{"formula": "Fe1 O32 Y15", "sg": "Cm, monoclinic", "xc": "DFT (r2SCAN)", "calculated density [g/cm^3]": 5.20, "decomposition energy ΔEd (compound minus competing phases) [meV per atom]": 33, "cohesive energy of the solid [eV/atom]": 6.37}
{"formula": "Ni1 S6 Ta2", "sg": "C2/m, monoclinic", "xc": "r2SCAN+rVV10", "theoretical energy band gap [eV]": 0.00}